Simulation summary

- Ga2AlP2Sb in Cm: GGA-PBEsol transverse speed of sound in a polycrystal 3.142 km/s, elastic Debye temperature 366.8 K
- GaAlP2 in P-4m2, -2% biaxial strain in the (001) plane: GGA-PBEsol transverse speed of sound in a polycrystal 3.844 km/s, elastic Debye temperature 471.1 K
- CuAu-ordered Ga2AsP in P-4m2: GGA-PBEsol transverse speed of sound in a polycrystal 3.173 km/s, elastic Debye temperature 377.9 K
- wurtzite silicon carbide, +3% biaxial strain in the (0001) plane: GGA-PBEsol transverse speed of sound in a polycrystal 7.537 km/s, elastic Debye temperature 1110 K; vs expt.: unstrained SiC (3C, F-43m): Debye temperature = 1200 K; unstrained SiC (phase not stated): transverse speed of sound = 7.49 km/s
- B2NP in P-4m2: optB88-vdW transverse speed of sound in a polycrystal 8.205 km/s, elastic Debye temperature 1290 K
- cubic ordered Cd0.75Hg0.25Se in P-43m: GGA-PBEsol transverse speed of sound in a polycrystal 1.532 km/s, elastic Debye temperature 168.6 K
- cubic In3ZrN4 in Pm-3m: PET-OMAD-S (machine-learned potential) transverse speed of sound in a polycrystal 3.360 km/s, elastic Debye temperature 478.7 K
- cubic Zn4Se3O in P-43m: GGA-PBEsol transverse speed of sound in a polycrystal 2.290 km/s, elastic Debye temperature 285.0 K